DFT results

In4MgSc3 (101) surface (space group #139), outermost layer In, subsurface Sc, In, Sc, In and Sc; r2SCAN; vacuum work function 4.16 eV
wurtz-stannite AgCd2GaS4 (110) surface, outermost layer Ag, subsurface S, from the bulk band edges; HSE06; electron affinity (EA) 4.30 eV
O2Ti, oxygen-vacancy-assisted migration of oxygen-site chlorine, anatase, +3 charge state; r2SCAN (remark: The r2SCAN search in 96 sites also met a path whose top is at only about 1.5 eV; this method missed its lab check); migration energy for three-dimensional diffusion 1.84 eV
CsH2NO3S (100) surface (space group #14), outermost layer O, subsurface Cs, from the bulk band edges; HSE06; IP 7.33 eV
CuInSeS (space group Cc), (010) surface, ending in CuS over In, from the bulk band edges; r2SCAN; IP 5.13 eV
CuLa3O2S3 (space group #62); r2SCAN with HSE06 band edges; p-type Fermi-level pinning energy relative to the valence band maximum -0.45 eV; EC − EF at the n-type dopability limit 0.42 eV
MgSiAsP (space group I212121), O on P's site; HSE06; (0/+) donor level above the valence band 1.13 eV; (0/+) donor level below the conduction band 0.76 eV; (-/0) acceptor level above the valence band 1.16 eV; (-/0) acceptor level below the conduction band 0.74 eV
Ba2F10Mg3 (space group #12), F_i defect; r2SCAN with HSE06 band edges; emission FWHM at 300 K for electron capture in charge state 0 0.88 eV